Calculated properties

C4Ge2PbSi5 [P3m1] | r²SCAN-L | heat of formation 0.44 eV atom⁻¹
HfO8Si2Sn [C2/m] | PBEsol | heat of formation -2.61 eV atom⁻¹
Na2Au2Ba2Te3Se [P1] | PET-OMat-S (machine-learned potential) | heat of formation -1.08 eV atom⁻¹
Mo4S5Se3 [Cm] | LDA (remark: doubtful: it includes the strain energy of another functional's geometry) | heat of formation -1.06 eV atom⁻¹